Formula, Space group, Case, Method, Remark, Result
interstitial Bi in amorphous Pd₈₀Si₂₀, -, "initially placed in the largest voids and relaxed, averaged over sites", DFT-r2SCAN, a learned potential made the glass, Bader charge of Bi (at the easiest hop's saddle) 0.63 e; Bader volume of Bi (at the easiest hop's saddle) 19.8 Å³; magnetic moment of Bi (at the easiest hop's saddle) 0 μB; distance from Bi to its nearest atom (at the easiest hop's saddle) 2.65 Å
Ta4N5, I4/m, Bi migration by the interstitial mechanism, DFT-r2SCAN, -, Bader charge of Bi (in the lowest state) 1.72 e; magnetic moment of Bi (in the lowest state) 0 μB; relaxation volume (in the lowest state) 21.7 Å³; shortest Bi-N distance (in the lowest state) 2.14 Å
diamond-cubic germanium, -, "bismuth–bismuth defect pair (BiGe–BiGe), at the measured lattice, charge 0, atom: Bi with 6 Ge at 2.66 to 3.21 Å and 1 Bi at 3.30 Å, part of the defect", DFT-r2SCAN, -, Bader charge of Bi (ground state) 0.12 e
divanadium nitride (V₂N), P3̄1m, "vacancy-mediated bismuth diffusion, on the V sublattice, in a pair with one V vacancy", DFT-r2SCAN, -, Bader charge of Bi (in the lowest state) -0.42 e; magnetic moment of Bi (in the lowest state) 0 μB; relaxation volume (in the lowest state) 7.5 Å³; shortest Bi-V distance (in the lowest state) 2.50 Å; shortest Bi-N distance (in the lowest state) 2.76 Å
Mo2N, I41/amd, Bi on N's site, DFT-r2SCAN, -, Bader charge of Bi -0.51 e; magnetic moment of Bi 0 μB; relaxation volume 27.5 Å³; shortest Bi-Mo distance 2.48 Å; shortest Bi-N distance 2.92 Å
vanadium nitride (VN), P6̄m2, "vacancy-mediated bismuth diffusion, substitutional on the N site, paired with V_N", DFT-r2SCAN, a structure wasn't relaxed in its final electronic state, Bader charge of Bi (at the transition state) -0.38 e; magnetic moment of Bi (at the transition state) 0.01 μB; relaxation volume (at the transition state) 28.8 Å³; shortest Bi-V distance (at the transition state) 2.29 Å; shortest Bi-N distance (at the transition state) 2.52 Å
tantalum nitride (TaN), P6̄2m, "bismuth substituting for tantalum (BiTa), most favorable crystallographically distinct site", DFT-r2SCAN, -, Bader charge of Bi 0.74 e; magnetic moment of Bi 0 μB; relaxation volume 6.8 Å³; shortest Bi-N distance 2.28 Å; shortest Bi-Ta distance 2.96 Å
titanium disilicide (TiSi₂), Fddd, bismuth substituting for titanium (BiTi), DFT-r2SCAN, -, Bader charge of Bi 0.13 e; magnetic moment of Bi 0 μB; relaxation volume 20.9 Å³; shortest Bi-Si distance 2.80 Å; shortest Bi-Ti distance 3.21 Å